compound; symmetry; method; average volume per atom [Å³/atom]
MnNi2CuH; P4/mmm; r2SCAN; 10
BaHg(CO3)2; R-3; r2SCAN+rVV10; 14
AlHfTaO6; C2/m; PBE; 13
FeMo2O7; P-1; r2SCAN+U; 19